First-principles data

As$_{2}$Se$_{3}$ glass, reaction Se-Se + H2O → Se-OH + H-Se of one molecule with one Se-Se bond, at one 2.36 Å bond picked for a low product, with the attacked Se bonded to 1 Se and 1 As, and the leaving Se to 1 Se and 1 As at an angle of 108° to the bond by r2SCAN+rVV10 (remark: this method missed its lab check on reaction energies; a learned potential made the glass) -> energy of reaction from the separated gas molecule and glass, negative when energetically favored 0.90 eV
monoclinic ZrO$_{2}$, complex formed by titanium at the zirconium position and an oxygen interstitial ($\mathrm{Ti_{Zr}}$–$\mathrm{O_{i}}$), charge +1, spin 1/2, about C1 symmetry, nucleus: Ti with 7 O at 1.87 to 2.35 Å, part of the defect, 2.98 Å from the atom with the most spin by HSE06 hybrid DFT (remark: not checked against measurements) -> C$_{Q}$(⁴⁷Ti) 16.3 MHz, EFG asymmetry parameter η 0.50
θ-Al$_{2}$O$_{3}$, cobalt interstitial migration, path: the lowest for long-range travel along one line, charge 0 by HSE06 hybrid DFT (remark: a rival form or path lies close; not checked against measurements) -> ΔV$_{m}$ (> 0 if the migration barrier rises under compression) 0.3 Å3
magnesium- and tin-codoped wurtzite GaN, with 25% and 25% of cation sites occupied, respectively, σ = 0, Ga$_{24}$Mg$_{12}$Sn$_{12}$N$_{48}$ SQS (one configuration), lowest path found for P reversal of 48 f.u., no constraint on the path by HSE06 on r2SCAN+rVV10 geometries (remark: not checked against measurements) -> ferroelectric switching energy barrier 85.1 meV per formula unit
Ti/Ag(111) (single adatom, B step, triangular microfacet) by r2SCAN+rVV10 (remark: the adatom is metastable, as it's lower once it enters or rearranges the surface) -> energy change for attachment to the step from the lower terrace, relative to the terrace site -0.773 eV
beta-Si$_{3}$N$_{4}$ (P6$_{3}$/m), niobium at the silicon position ($\mathrm{Nb_{Si}}$), charge -1, spin 1, about Cs symmetry, nucleus: Nb with 5 N at 1.96 to 2.60 Å, part of the defect and with the most spin by PBEsol on HSE06 geometries (remark: transition-metal guests' couplings missed their lab check; much of the isotropic part may be the PAW potential's error; the PAW potential put a test molecule's isotropic part far off; the orbital term is left out, and may be large) -> ⁹³Nb isotropic hyperfine coupling constant -100 MHz
InF3(01-12), ligand transfer F* + SiCl(CH3)3 → Cl* + SiF(CH3)3, which hands Cl to a top In atom (originally bonded to 6 F), 1.17 nm² cell by HSE06-D3(BJ)//r2SCAN+rVV10 (remark: not checked against measurements) -> reactant adsorption energy before reaction (negative means binding) -0.44 eV, E$_{rxn}$, isolated reactants to isolated products -0.74 eV, reaction energy before product desorption, relative to the separated reactants -1.31 eV, E$_{des}$ of the gaseous product 0.57 eV
elementary step N$_{2}$H$_{4}$* → NH$_{2}$NH* + H* on Ru(10-15) precovered with 1.8 cyclopentadienyl groups per nm², periodic surface cell of 1.69 square nanometres by harmonic transition-state theory on RPBE//rev-vdW-DF2 (remark: any barrier to entering the layer is left out) -> log10 of the unblocked reaction probability per gas-surface encounter at 300 °C (no blocking by the layer) -2.6
reaction AlH3(N(CH3)3)* → AlH2(N(CH3)3)* + H* on Al-terminated γ-TiAl(110) precovered with 3.7 N(CH3)2 per nm², periodic surface cell of 1.37 square nanometres by harmonic transition-state theory on optB88-vdW//rev-vdW-DF2 (remark: the same calculation in rev-vdW-DF2 missed its lab check on clean surfaces' barriers; the layer rearranges into a higher form than its reference, and a lower one may exist; may be too fast, as any rise to the separated fragments isn't counted) -> log10 of the unblocked reaction probability per gas-surface encounter at 300 °C (no blocking by the layer) 0.0
reaction IrCp(CO)2* + O* → Ir(CO)2* + cyclo[CH(O)CHCHCHCH]* on Ir(211) precovered with 7.7 O per nm², periodic surface cell of 1.82 square nanometres by RPBE//rev-vdW-DF2 (remark: a lower path, on which other bonds change too, may exist; only an estimate, as no saddle converged; the clean surface's cell may differ in width; the clean surface's value is doubtful) -> transition-state energy relative to that on the clean surface, both referenced to the gas phase 4.62 eV
Al3Zr (I4/mmm), free-standing 0.83 nm thick (101) film, D023 structure, 17 atomic layers, both faces Al-terminated and cut 0.49 Å above the next Al layer by RPBE on rescaled r2SCAN geometries (remark: this method missed its lab check on elements' work functions) -> WF 4.49 eV
indium gallium oxide (amorphous, 1 In per 1 Ga), O atom (bonded to 3 Ga at 1.86 to 1.99 Å), pristine, quenched model 8 by LAK on r2SCAN geometries (remark: such values missed their lab check; a learned potential made the glass) -> NQCC C_Q for ¹⁷O 5.29 MHz
indium- and gadolinium-codoped wurtzite AlN, with 8.33% and 8.33% of cation sites occupied, respectively, fully relaxed, single Al$_{40}$In$_{4}$Gd$_{4}$N$_{48}$ SQS, single domain by r2SCAN+rVV10 (remark: not checked against measurements) -> elastic stiffness coefficient c11 (Voigt notation) 337 GPa, elastic stiffness coefficient c12 (Voigt notation) 137 GPa, elastic stiffness coefficient c13 (Voigt notation) 111 GPa, elastic stiffness coefficient c33 (Voigt notation) 329 GPa, elastic stiffness coefficient c44 (Voigt notation) 96 GPa
α-quartz SiO2 (P3221), Al on Si's site next to C on Si's site, net spin 2 μB at charge +1 and 1 μB at charge 0 by DD-r2SCAN (remark: such values missed their lab check) -> emission bandwidth at 0 K for electron capture by a center of charge +1 0.79 eV
cubic In$_{2}$O$_{3}$, complex formed by titanium at the indium position and zinc at the indium position ($\mathrm{Ti_{In}}$–$\mathrm{Zn_{In}}$), charge +1, spin 1/2, on the In site with 6 O at a mean 2.19 Å and the In site with 6 O at a mean 2.19 Å, about C1 symmetry, nucleus: In with 6 O at 2.15 to 2.26 Å, 2.26 Å from the atom with the most spin by r2SCAN on HSE06 geometries (remark: a lower, rearranged state exists) -> NQCC of ¹¹⁵In 156 MHz, local spin population from Voronoi analysis -0.005 electrons
fluorinated monoclinic HfO$_{2}$(-111) surface with 18.3 F atoms per nm², one impact of a neutral 75 eV Ar atom, incident along the surface normal, aim point 0.1 Å from the topmost Hf, trajectory 0.54 Å from F (1.8 Å above the top) and 0.10 Å from a top Hf, T = 0 K, depth measured down from the topmost host atom (negative above) by r2SCAN molecular dynamics (remark: one trajectory, not a mean) -> slab kinetic energy at 0.7 fs 0.00 eV, slab kinetic energy at 4.1 fs 0.00 eV, slab kinetic energy at 7.5 fs 0.03 eV, slab kinetic energy at 11.1 fs 1.52 eV, slab kinetic energy at 13.5 fs 7.60 eV, slab kinetic energy at 15.3 fs 16.11 eV
SiH$_{4}$* → SiH$_{3}$* + H* on Mo(110) precovered with 2.7 N(CH$_{3}$)$_{2}$/nm², periodic surface cell of 1.12 square nanometres by harmonic transition-state theory on optB88-vdW//rev-vdW-DF2 (remark: the same calculation in rev-vdW-DF2 missed its lab check on clean surfaces' barriers; an adsorbed state may be short-lived; it may split as it lands) -> log₁₀ of the forward rate constant k$_{f}$ (s⁻¹) at 200 °C 12.8, log₁₀ of the forward rate constant k$_{f}$ (s⁻¹) at 300 °C 12.8, log₁₀ of the forward rate constant k$_{f}$ (s⁻¹) at 400 °C 12.8
amorphous HfSiO4, reaction Si-O + NH3 → Si-NH2 + H-O of one molecule with one Si-O bond, at one 1.62 Å bond picked as typical, with the attacked Si bonded to 4 O, and the leaving O to 2 Si at an angle of 138° to the bond by PBE0-D3(BJ) on r2SCAN+rVV10 geometries (remark: barely checked against measurements; a learned potential made the glass; other bonds change too; probably about 0.2 eV too low, to judge by coupled cluster on molecules; the search is unsure in glasses with a metal; includes the molecule's move from another atom, where it may react more easily) -> barrier to reaction from the molecule's energetically most favourable state beside the bond 2.43 eV
GaN(10-10) whose top Ga and N atoms carry one NH$_{2}$ and one H respectively, after Cl has displaced 1.0 NH$_{2}$ per nm², reaction NH2(surface) + 1/2 Cl2(g) → Cl(surface) + 1/2 N2(g) + H2(g), in-plane supercell area: 0.99 nm2 by HSE06//r2SCAN+rVV10 (remark: not checked against measurements) -> avg. reaction energy, zero to current coverage -1.02 eV
Al(Me-amd)(CH$_{3}$)$_{2}$ dissociation on Cu(111) (Al(Me-amd)(CH$_{3}$)$_{2}$* → Al(CH$_{3}$)$_{2}$* + Me-amd*), Me-amd: N,N'-dimethylacetamidinate by harmonic transition-state theory on optB88-vdW//rev-vdW-DF2 (remark: the same calculation in rev-vdW-DF2 missed its lab check on barriers) -> log10 of the reactive sticking coefficient at 300 °C -1.6
Al diffusion along the coincidence interface of Cu(111) with Ta-terminated trigonal Ta2N(0001), matched at 13:9 surface cells, rotated by 13.9°, Ta2N strained by -1.2% and -1.2% by GGA-PBEsol (remark: the same calculation in r2SCAN missed its lab check; an idealized interface) -> energy of the segregated solute minus that at its most stable site in bulk Cu -0.10 eV
InAlP$_{2}$ (P-4m2), vanadium at the aluminum position by DD-RSH-CAM (remark: this method missed its lab check on levels) -> emission bandwidth at room temperature for hole capture by a center of charge -1 0.30 eV
reaction NiCp2* → Ni(Cp)* + (Cp)* on Ni(111) by RPBE//rev-vdW-DF2 (remark: this method puts whole depositions too far uphill) -> reaction energy at infinite separation of the adsorbed species -1.52 eV
AlH(CH$_{3}$)$_{2}$ on Al/Co-terminated CoAl(110) with 6.6 preadsorbed CH$_{3}$ per nm², periodic surface cell of 0.91 square nanometres by rev-vdW-DF2 (remark: this method missed its lab check on clean surfaces; the layer rearranges into a higher form than its reference, and a lower one may exist) -> adsorption energy E$_{ads}$ (negative = bound) -1.76 eV
WOF4 adsorbed on Si-terminated tetragonal WSi2(112) precovered with 12.9 O per nm², 1.24 nm² cell by rev-vdW-DF2 (remark: the surface itself rearranges; it may split as it lands; may include a further rebuilding of the surface) -> total net Bader charge summed over the adsorbate atoms -0.39 e, work function change upon adsorption, ΔΦ -0.18 eV, highest unscaled harmonic adsorbate frequency ω$_{max}$ 1035 cm-1
GeSe$_{2}$ glass, reaction Ge-Se + H2 → Ge-H + H-Se of one molecule with one Ge-Se bond, at one typical 2.36 Å bond of the attacked GeSe4 unit, leaving Se shared by 2 Ge with a bond angle of 102°, transition-state values by r2SCAN+rVV10 (remark: a learned potential made the glass) -> imaginary vibrational frequency with the remaining glass atoms frozen 765 cm-1, distance between the attacked Ge and the leaving Se 2.95 angstrom, distance between the attacked Ge and the attacking H of the molecule 1.87 angstrom, d(H_attacking–H_transferred) 0.87 angstrom, distance d(Se–H) between the leaving and transferred atoms 2.01 angstrom
HfZrO$_{4}$ (Pc), complex formed by scandium at the hafnium position and an oxygen vacancy ($\mathrm{Sc_{Hf}}$–$\mathrm{V_{O}}$), O position, neighbour shell 2 Hf + 1 Zr averaging 2.11 Å, spin moment 1 μB at q = -2, 0 μB at q = -3, metastable at q = -2 by HISS (remark: the pair isn't bound at some charges; the host also self-traps holes; such values missed their lab check) -> emission bandwidth at 0 K for hole capture by a center of charge -3 0.43 eV
the reaction RhCl(CO)* → RhCl* + CO* on Si-terminated MnP-type RhSi(011) (axes b < a < c) precovered with 15.2 Si per nm², 1.58 nm² cell by harmonic transition-state theory on r2SCAN+rVV10//rev-vdW-DF2 (remark: the same calculation in rev-vdW-DF2 missed its lab check on clean surfaces' barriers; an adsorbed state may be short-lived; the barrier may be too high, as the path starts above the reactants' lowest state) -> log₁₀ of the forward rate constant k$_{f}$ (s⁻¹) at 200 °C 0.5, log₁₀ of the forward rate constant k$_{f}$ (s⁻¹) at 300 °C 2.7, log₁₀ of the forward rate constant k$_{f}$ (s⁻¹) at 400 °C 4.2
aqueous scission of the Si-Si bond in SiF-Si by HF$_{2}$⁻ together with NH$_{4}$⁺ at the corner of a 10-atom silicon cage terminated with H, a cluster model of Si (111), extra explicit H2O: 3, etchant: 1 mol/L, preassociated, mechanism: associative by LC-ωPBE-D3(BJ)/SMD//B3LYP-D4 (remark: this method missed its lab check) -> ΔG‡ at 25 °C (maximum rise in G from the reactants or any prior minimum) 108.0 kJ mol⁻¹, lg(k/s⁻¹) per bond from Eyring theory at 25 °C and c(preassociated etchant) = 1 mol/L -6.1
InGaZnO$_{4}$ in a low-density amorphous state at 5.24 g/cm³, O atom (bonded to 1 In, 1 Ga and 1 Zn; 2.77 Å from the defect) at an O vacancy (charge +2; the missing O was bonded to 1 In and 2 Ga; nearest metals Ga at 2.0 Å, In at 2.6 Å, Zn at 2.8 Å, Ga at 2.8 Å and Ga at 3.2 Å) by r2SCAN meta-GGA (remark: such values missed their lab check; a learned potential made the glass; includes a lasting rearrangement of the glass) -> NQCC C_Q for ¹⁷O 5.23 MHz, EFG asymmetry parameter η 0.20
OH-terminated 4H-SiC(0001), one OH per outermost Si atom, ordered monolayer of the aminosilane C11H19NSi (O-H* + R-SiMe2(NMe2) → O-SiMe2R* + HNMe2, R = benzyl), grafting density 2.44 molecules/nm², 1 per simulation cell by BEEF-vdW on rev-vdW-DF2 geometries (remark: this kind of calculation missed its lab check; on the hexagonally stacked one of this polytype's two terraces; such changes were mostly too negative; the uncoated slab has two close forms, which differ in work function) -> work function shift relative to the uncoated surface, from the vacuum potential step in the absence of band bending 0.21 eV
amorphous oxide with a metal composition of In:Ga:Zn = 4:1:1, O atom (bonded to 2 In and 1 Ga; 3.31 Å from the defect) at an O vacancy with one H 3.7 Å away (charge -1; as H on metal; the missing O was bonded to 4 In; the metals nearest to the vacant site are Ga at 1.7 Å, In at 1.7 Å, In at 1.8 Å, In at 3.2 Å and Zn at 3.6 Å) by HSE06 on r2SCAN geometries (remark: such values missed their lab check; a learned potential made the glass; it may ionize in a larger cell; metals trap two of the electrons, and in HSE06 such forms are almost never as stable as charge +1) -> NQCC C_Q for ¹⁷O 4.44 MHz